When the dication [Ru(H2O)6]²⁺ in water (singlet octahedral complex) is calculated with ωB97M-V/SMD//B3LYP-D4 with no outer waters, the WBI(Ru–OH₂) is 0.29.